According to rMS-RPBEl, neutral Al on the Sb site (Al_Sb) in ordered AlP0.8Sb0.2 (space group I-4, #82) (40-atom simulation cell) has a net spin magnetic moment per cell of 1.997 μ_B and a largest atomic spin magnetic moment of 0.165 μ_B. At the DFT-LDA level, a neutral H vacancy defect (v_H) in Cu2PtC6N8H6 (space group P-3m1, #164) (69-atom simulation cell) shows a net spin magnetic moment per cell of 1 μ_B and a largest atomic spin magnetic moment of 0.384 μ_B. At the DFT (r2SCAN) level, a P-for-Se substitution (P_Se) in ordered BaSe0.25Te0.75 (space group Cmmm, #65) (1 of 4 replaced) shows a net spin magnetic moment per cell of 1 μ_B. According to DFT (r2SCAN), neutral H at an interstitial site (H_i) in CsAgZrF6 (space group P312, #149) (27-atom simulation cell) has a net spin magnetic moment per cell of 1 μ_B and a largest atomic spin magnetic moment of 0.181 μ_B. At the HISS level, Cl substituting for O (site 1 of 2) in LaCoO3 (space group Pnma) (8.33% Cl) shows a net spin magnetic moment per cell of 5 μ_B and a largest atomic spin magnetic moment of 2.358 μ_B. According to BEEF-vdW, a Zr-for-Mo substitution (Zr_Mo) in SrMoO4 (space group C2/c, #15) (1 of 4 replaced) has a net spin magnetic moment per cell of 2 μ_B and a largest atomic spin magnetic moment of 0.522 μ_B. According to DFT (PBEsol), an Au-for-Pt substitution (Au_Pt) in CrPtPd6 (space group P4/mmm, #123) (1 of 4 replaced) (remark: doubtful) has a net spin magnetic moment per cell of 7.799 μ_B. According to EV93, Ni substituting for Rh in RhAsS (space group Pca21) (1 in 8) (remark: doubtful: the moment doesn't fit the electron count, so bands are partly filled on this k-mesh) has a net spin magnetic moment per cell of 0.746 μ_B and a largest atomic spin magnetic moment of 0.339 μ_B. According to DFT (PBEsol), a neutral I self-interstitial (I_i) in ScPbIO6 (space group P312, #149) (27-atom simulation cell) has a net spin magnetic moment per cell of 0.998 μ_B and a largest atomic spin magnetic moment of 0.207 μ_B. At the DFT (r2SCAN) level, a Sr-for-La substitution (Sr_La) in double perovskite NaLa2RuO6 (1 of 8 replaced) (remark: not the ground state) shows a net spin magnetic moment per cell of 11 μ_B and a largest atomic spin magnetic moment of 1.642 μ_B. At the RS-DDH level, a neutral Fr vacancy defect (v_Fr) in Fr2HCl (space group R-3m, #166) (28-atom simulation cell) shows a net spin magnetic moment per cell of 1 μ_B and a largest atomic spin magnetic moment of 0.125 μ_B. At the BEEF-vdW level, a Ge-for-As substitution (Ge_As) in ordered GaP0.75As0.25 (space group P2221, #17) (1 of 4 replaced) (remark: doubtful) shows a net spin magnetic moment per cell of 0.214 μ_B and a largest atomic spin magnetic moment of 0.051 μ_B.